Computed values

1. Lu6IrO12 (R-3): r²SCAN+D3(BJ) total magnetic moment per atom 0.2 μB/atom